DFT results

Compound & System & Theory & Remark & Stable charge across the gap of 4H-SiC [e] \\
\hline
Si dangling bond (backed by three C) with added OH near the interface of SiO2 on the polar faces of 4H-SiC (model 3) & interface 1 (SiO₂ on the silicon face, (0001), of 4H-SiC), 0.7 Å into the 4H-SiC & HISS & one site in one model; shallow levels aren't counted; a lower structure may be missing; its depth differs with its charge & 0.00 \\